optPBE-vdW gives a neutral aluminum self-interstitial (Alᵢ) in Ba₂ZnAl₇ (P4̄m2) (40-atom cell) a D(E) averaged from about 0.4 eV below to about 0.4 eV above EF of 0.302 states/eV per atom. DFT-r2SCAN predicts that BaIrS₂ (Cmcm) has a D(E) averaged from about 0.4 eV below to about 0.4 eV above EF of 0.439 states/eV per atom. r2SCAN+D3(BJ)+SOC gives a neutral Mo vacancy in W7Mo (R-3m) (32-atom cell) (remark: doubtful) a D(E) averaged from about 0.4 eV below to about 0.4 eV above EF of 0.401 states/eV per atom. DFT-HSE06 gives a neutral silver vacancy (V_{Ag}) (site 1 of 2) in Ag₄Al₃ (R3) (28-atom cell) a D(E) averaged from about 0.4 eV below to about 0.4 eV above EF of 0.264 states/eV per atom. r2SCAN+SOC predicts that neutral antisite tantalum on the hafnium sublattice (Ta_{Hf}) in HfTa₅C₆ (P3̄m1) (48-atom cell) has a D(E) averaged from about 0.4 eV below to about 0.4 eV above EF of 0.289 states/eV per atom. DFT-r2SCAN predicts that BaSrMg₂In₆ (C222) has a D(E) averaged from about 0.4 eV below to about 0.4 eV above EF of 0.277 states/eV per atom, a modulus of rigidity (Hill average) of 28.83 GPa, a Hill-averaged Young's modulus of 70.06 GPa, an energy of mixing ΔE_mix (reference states: SrMgIn₃ and BaMgIn₃, both in space group I4̄m2) of 2.592 meV per atom, a Poisson's ratio (Hill) of 0.215 and a polycrystalline P-wave velocity of 3.779 km s⁻¹. r2SCAN+D3(BJ) predicts that ZnC (P6₃/mmc) has a D(E) averaged from about 0.4 eV below to about 0.4 eV above EF of 0.137 states/eV per atom. DFT-HSE06 gives La2Ni3Ga2 (P21/m) a D(E) averaged from about 0.4 eV below to about 0.4 eV above EF of 0.499 states/eV per atom. DFT-HSE06 predicts that Cu8Ni4In3Sn (I4mm) has a D(E) averaged from about 0.4 eV below to about 0.4 eV above EF of 0.325 states/eV per atom. DFT (LDA) predicts that a neutral nickel self-interstitial (Niᵢ) in TiMoNi₄Si₉ (Cm) (45-atom cell) has a D(E) averaged from about 0.4 eV below to about 0.4 eV above EF of 0.387 states/eV per atom. DFT-PBEsol gives tin incorporated on the germanium sublattice (Sn_{Ge}) in MnIrCoGe (F4̄3m) (12.5% Sn) a D(E) averaged from about 0.4 eV below to about 0.4 eV above EF of 0.399 states/eV per atom, a total spin moment per cell of 40 μB and a maximum site-projected spin moment of 3.342 μB. DFT-r2SCAN gives a neutral Ge-on-Mo antisite in MoGeO4 (I41md) (24-atom cell) a D(E) averaged from about 0.4 eV below to about 0.4 eV above EF of 0.151 states/eV per atom, a spin polarization near the Fermi level of 97.26 %, a total spin moment per cell of 6 μB and a maximum site-projected spin moment of 1.349 μB. DFT-r2SCAN predicts that Fe5Co3 (P4/mmm) has a D(E) averaged from about 0.4 eV below to about 0.4 eV above EF of 0.331 states/eV per atom, a spin polarization near the Fermi level of -18.36 % and a maximum site-projected spin moment of 2.971 μB. SOGGA predicts that lead incorporated on the gallium sublattice (Pb_{Ga}) (5-fold site) in Ba₂CuGa₃Al₄ (C222) (1 in 9) has a D(E) averaged from about 0.4 eV below to about 0.4 eV above EF of 0.365 states/eV per atom. HSE12s gives PdAu₂Cu₄Sn₅ (P3m1) a D(E) averaged from about 0.4 eV below to about 0.4 eV above EF of 0.335 states/eV per atom. DFT-r2SCAN predicts that a neutral S interstitial in Y6BS5 (C2/m) (36-atom cell) has a D(E) averaged from about 0.4 eV below to about 0.4 eV above EF of 0.319 states/eV per atom. r2SCAN+D3(BJ) gives NbSn₂S₅Se (P1) a D(E) averaged from about 0.4 eV below to about 0.4 eV above EF of 0.240 states/eV per atom. DFT-HSE06 predicts that RuCo₂Ni₂RhAl₆ (Pmm2) has a D(E) averaged from about 0.4 eV below to about 0.4 eV above EF of 0.205 states/eV per atom, a spin polarization near the Fermi level of 21.12 %, a maximum site-projected spin moment of 1.301 μB and an energy of mixing ΔE_mix (reference states: RuCo₂Ni₃Al₆ and RuCo₂Rh₃Al₆, both in space group Pmm2) of -10.27 meV per atom. r2SCAN+SOC predicts that indium incorporated on the gallium sublattice (In_{Ga}) (9-fold site) in CaNiGa₆ (P4/mmm) (1 in 24) has a D(E) averaged from about 0.4 eV below to about 0.4 eV above EF of 0.262 states/eV per atom. DFT-HSE06 predicts that neutral carbon at an interstitial site (Cᵢ) in HfZr₂Ti₃N₆ (P2/m) (24-atom cell) has a D(E) averaged from about 0.4 eV below to about 0.4 eV above EF of 0.284 states/eV per atom. DFT-r2SCAN gives Ni substituting for Cu in Co2AgCu (I4/mmm) (1 in 9) a D(E) averaged from about 0.4 eV below to about 0.4 eV above EF of 0.623 states/eV per atom, a spin polarization near the Fermi level of -57.93 %, a total spin moment per cell of 33.86 μB and a maximum site-projected spin moment of 1.958 μB. HLE17 gives LuPd₂Si₂ (I4/mmm) a D(E) averaged from about 0.4 eV below to about 0.4 eV above EF of 0.406 states/eV per atom. r2SCAN-L gives hafnium incorporated on the scandium sublattice (Hf_{Sc}) (site 1 of 3) in MgSc₃Pt₂ (Pmc2₁) (1 in 12) a D(E) averaged from about 0.4 eV below to about 0.4 eV above EF of 0.797 states/eV per atom. DFT-r2SCAN gives Sc₉Hf₆As₂N₁₀ (Cm) (far pair) a D(E) averaged from about 0.4 eV below to about 0.4 eV above EF of 0.315 states/eV per atom. DFT-PBEsol predicts that a neutral yttrium vacancy (V_{Y}) in YGa₂Sb (P4/mmm) (32-atom cell) has a D(E) averaged from about 0.4 eV below to about 0.4 eV above EF of 0.446 states/eV per atom. revTPSS gives neutral antisite niobium on the tantalum sublattice (Nb_{Ta}) in TaNbCN (P6₃mc) (32-atom cell) a D(E) averaged from about 0.4 eV below to about 0.4 eV above EF of 0.313 states/eV per atom. DFT-r2SCAN predicts that cadmium incorporated on the indium sublattice (Cd_{In}) (site 2 of 3) in Sr₂RhPd₃In₄ (C222) (1 in 12) has a D(E) averaged from about 0.4 eV below to about 0.4 eV above EF of 0.489 states/eV per atom. PBEsol+U gives MgTi₂O₄ (I4₁/amd) a D(E) averaged from about 0.4 eV below to about 0.4 eV above EF of 0.544 states/eV per atom. optPBE-vdW predicts that hafnium incorporated on the zirconium sublattice (Hf_{Zr}) in ScZr₂Al (P4/mmm) (25% Hf) has a D(E) averaged from about 0.4 eV below to about 0.4 eV above EF of 0.979 states/eV per atom. HSE12 gives a neutral Zn-on-Pt antisite in Pt2PdZn4 (I4/mmm) (28-atom cell) a D(E) averaged from about 0.4 eV below to about 0.4 eV above EF of 0.215 states/eV per atom. DFT-r2SCAN gives sulfur incorporated on the nickel sublattice (S_{Ni}) (site 2 of 2) in T′-La₄Ni₃O₈ (1 in 6) (remark: doubtful: this method may have relaxed the cell to another structure than the given one) a D(E) averaged from about 0.4 eV below to about 0.4 eV above EF of 0.119 states/eV per atom, a spin polarization near the Fermi level of -20.12 %, a total spin moment per cell of 4.002 μB and a maximum site-projected spin moment of 0.894 μB. DFT-r2SCAN predicts that nickel incorporated on the cobalt sublattice (Ni_{Co}) in Co₂Pd₉Au (P4/mmm) (1 in 8) has a D(E) averaged from about 0.4 eV below to about 0.4 eV above EF of 0.944 states/eV per atom, a spin polarization near the Fermi level of -43.24 %, a total spin moment per cell of 27.61 μB and a maximum site-projected spin moment of 2.306 μB.